Simulation summary

La4Rh4AgAu (C2/m, No. 12)
functional: DFT-PBEsol
D(E) averaged from about 0.4 eV below to about 0.4 eV above EF: 0.656 states/eV per atom
Voigt–Reuss–Hill shear modulus: 18.45 GPa
E_VRH: 51.38 GPa
highest zone-center phonon frequency of the computed cell: 174.6 cm⁻¹
ΔH_mix relative to La2Rh2Au (Cmmm) and La2Rh2Ag (Cmmm): 3.091 meV per atom
isotropic Poisson ratio (VRH): 0.392

MgTa2C (P63/mmc)
functional: sX-LDA
D(E) averaged from about 0.2 eV below to about 0.2 eV above EF: 0.241 states/eV per atom